[TASK] Si vacancy with added 3 H near the interface of nitrided SiO2 on 4H-SiC(11-20), interface 1, depth 2.2 Å on the 4H-SiC side (remark: one site in one model; a metastable level in HSE06; the defect moves or rebonds away from this site; includes a wider rearrangement of the stack; its depth differs with its charge; the same calculation in HSE06 missed its lab check): (+3/+2) charge transition level above the VBM of 4H-SiC = 0.16 eV
[r2SCAN] V_O with extra N near the Al2O3-on-4H-SiC(0001) interface, 0.8 Å from interface 1 on the amorphous Al2O3 side, Si-face (0001) 4H-SiC/Al2O3 interface (remark: one site in one model; one charge is only metastable; the same calculation in HSE06 missed its lab check): (+1/0) charge transition level above the VBM of 4H-SiC = -1.12 eV